[HSE06@PBE] Br2ClIIn2Tl2 [No. 99], [110] axis strained by -3.6%, remaining dimensions unchanged: theoretical minimum direct energy gap = 1.915 eV